- IrWO4 in I41md: MACE-MPA-0 (machine-learned potential) θ_D from the mean sound velocity 393.2 K
- W2Nb2CN3 in Amm2, No. 38: PBEsol θ_D from the mean sound velocity 683.3 K
- KIn2 in Imma, No. 74: HSE06 θ_D from the mean sound velocity 162.2 K
- Ag2Cu2TiSe4 in I-42m, No. 121: PBEsol θ_D from the mean sound velocity 231.1 K
- Li2TlAsO4 in I-42m, No. 121: PBEsol θ_D from the mean sound velocity 243.9 K
- ScInGaAl in Pmmm: HSE06 θ_D from the mean sound velocity 334.3 K
- Cd4BeSe2Te3 in Imm2: PBEsol θ_D from the mean sound velocity 189.3 K, hole effective mass (harmonic mean over directions) 0.191 mₑ
- Cu5AgO2 in Cm: MACE-MPA-0 (machine-learned potential) θ_D from the mean sound velocity 240.8 K
- NaBC in P-6m2, No. 187: r2SCAN θ_D from the mean sound velocity 1026 K
- RbNaMg2P2 in P4mm: SG4 θ_D from the mean sound velocity 292.5 K
- LiAlTe2O8 in C2/m, No. 12: PBEsol θ_D from the mean sound velocity 361.1 K
- Cu6SnMoSe4S4 in Imm2, No. 44: PBEsol θ_D from the mean sound velocity 255.5 K
- LiHg2AlSe4 in I-4, No. 82: PBEsol θ_D from the mean sound velocity 181.7 K
- CdMg6S7 in R3m: PBEsol θ_D from the mean sound velocity 316.8 K
- Rh4Sn3Pb5 in P-43m: PBEsol θ_D from the mean sound velocity 180.7 K
- CsKRbIrH6 in F-43m: PET-OMAD-S+D3(BJ) (machine-learned potential) θ_D from the mean sound velocity 227.6 K
- B4N3P in Cm, No. 8: GFN1-xTB (tight binding) θ_D from the mean sound velocity 1450 K
- Mg2In3AlO8 in R-3m, No. 166: PBEsol θ_D from the mean sound velocity 508.6 K
- Mo2CuRuNi2Ga2 in C222, No. 21: r2SCAN θ_D from the mean sound velocity 323.6 K
- ZrCdZn2 in F-43m, No. 216: PBEsol θ_D from the mean sound velocity 203.7 K
- YAgS2 in C2/m, No. 12: PBEsol θ_D from the mean sound velocity 256.1 K
- HgSnS in Pmn21, No. 31: r2SCAN θ_D from the mean sound velocity 97.99 K
- Sn4CO in P2/m, No. 10: PBEsol θ_D from the mean sound velocity 174.9 K
- In4P3Te in Pm-3m, No. 221: PET-OMAD-S (machine-learned potential) θ_D from the mean sound velocity 278.9 K